Simulation summary

1. wurtzite-phase Ga0.67Sc0.33N (0001) layer between two grounded N-terminated NbN (111) contacts, 8 cation monolayers, zigzag-chain minority-cation order, rs-NbN epitaxially strained to the film, abrupt interfaces, single-domain state, values for the interface that P points toward: r²SCAN+rVV10 (remark: not checked against measurements; the electrode is strained by up to 6.2%; an electrode reconstructed) area-normalised count of contacts from film gallium to electrode niobium 7.0 per nm², shortest distance from a film gallium atom to an electrode niobium atom 3.37 Å, average Ga(film)–Nb(electrode) contact distance 3.37 Å, area-normalised count of contacts from film scandium to electrode niobium 10.6 per nm², shortest distance from a film scandium atom to an electrode niobium atom 3.61 Å, average Sc(film)–Nb(electrode) contact distance 3.64 Å